{"formula": "Zr2As3Se", "sg": "P4mm", "xc": "r2SCAN+rVV10", "shear modulus G [GPa]": 65, "Young's modulus of elasticity [GPa]": 165}
{"formula": "Y4Sb2O", "sg": "I4/mmm", "xc": "r2SCAN meta-GGA", "shear modulus G [GPa]": 43, "Young's modulus of elasticity [GPa]": 110}
{"formula": "KSbO2", "sg": "C2/c", "xc": "r2SCAN meta-GGA", "shear modulus G [GPa]": 18, "Young's modulus of elasticity [GPa]": 46}
{"formula": "La4Ni3Au", "sg": "Pmm2", "xc": "r2SCAN meta-GGA", "shear modulus G [GPa]": 15, "Young's modulus of elasticity [GPa]": 42}
{"formula": "Hf6C5N", "sg": "C2/m", "xc": "r2SCAN meta-GGA", "shear modulus G [GPa]": 205, "Young's modulus of elasticity [GPa]": 485}
{"formula": "MnGe2O6", "sg": "P4_2/mnm", "xc": "r2SCAN+U", "shear modulus G [GPa]": 144, "Young's modulus of elasticity [GPa]": 363}
{"formula": "Pt15WSe16", "sg": "Fmm2", "xc": "r2SCAN meta-GGA", "shear modulus G [GPa]": 24, "Young's modulus of elasticity [GPa]": 66}
{"formula": "MgHf2Pt2", "sg": "P4/mbm", "xc": "r2SCAN meta-GGA", "shear modulus G [GPa]": 50, "Young's modulus of elasticity [GPa]": 135}
{"formula": "NaNdO2", "sg": "R-3m", "xc": "r2SCAN meta-GGA", "shear modulus G [GPa]": 45, "Young's modulus of elasticity [GPa]": 113}
{"formula": "FeCo5Ga6", "sg": "Immm", "xc": "r2SCAN meta-GGA", "shear modulus G [GPa]": 89, "Young's modulus of elasticity [GPa]": 226}
{"formula": "TiN", "xc": "DFT (PBEsol)", "shear modulus G [GPa]": 202, "Young's modulus of elasticity [GPa]": 497, "measured": "shear modulus 173 GPa (Brillouin scattering), Young's modulus 350 GPa"}
{"formula": "half-Heusler CaAuBi", "xc": "r2SCAN+rVV10", "shear modulus G [GPa]": 29, "Young's modulus of elasticity [GPa]": 75}
{"formula": "Tm7TiTa8C16", "sg": "P-1", "xc": "DFT (PBEsol)", "shear modulus G [GPa]": 179, "Young's modulus of elasticity [GPa]": 431}
{"formula": "ordered HgSe0.25S0.75", "sg": "C2", "xc": "r2SCAN meta-GGA", "shear modulus G [GPa]": 11, "Young's modulus of elasticity [GPa]": 27}
{"formula": "Na2BaSi4", "sg": "Ima2", "xc": "r2SCAN+rVV10", "shear modulus G [GPa]": 18, "Young's modulus of elasticity [GPa]": 44}
{"formula": "Cs8Cu16PtV7Se32", "sg": "P1", "xc": "r2SCAN+rVV10", "shear modulus G [GPa]": 10, "Young's modulus of elasticity [GPa]": 26}
{"formula": "KSrNb2O6", "sg": "P4/mmm", "xc": "r2SCAN+rVV10", "shear modulus G [GPa]": 112, "Young's modulus of elasticity [GPa]": 284}
{"formula": "GdNb2O6", "sg": "P-1", "xc": "r2SCAN+rVV10", "shear modulus G [GPa]": 56, "Young's modulus of elasticity [GPa]": 147}
{"formula": "MnRhBe2", "sg": "Fm-3m", "xc": "r2SCAN meta-GGA", "shear modulus G [GPa]": 103, "Young's modulus of elasticity [GPa]": 259}
{"formula": "CaNiGa2", "sg": "Cmcm", "xc": "r2SCAN meta-GGA", "shear modulus G [GPa]": 40, "Young's modulus of elasticity [GPa]": 100}
{"formula": "half-Heusler YNiBi", "sg": "F-43m", "xc": "r2SCAN meta-GGA", "shear modulus G [GPa]": 55, "Young's modulus of elasticity [GPa]": 136}
{"formula": "HoInTe2", "sg": "R-3m", "xc": "r2SCAN+rVV10", "shear modulus G [GPa]": 23, "Young's modulus of elasticity [GPa]": 56}
{"formula": "Ni5SiB", "sg": "Cc", "xc": "r2SCAN meta-GGA", "shear modulus G [GPa]": 66, "Young's modulus of elasticity [GPa]": 180}
{"formula": "Hf4Co7Ge6", "sg": "Im-3m", "xc": "r2SCAN meta-GGA", "shear modulus G [GPa]": 111, "Young's modulus of elasticity [GPa]": 274}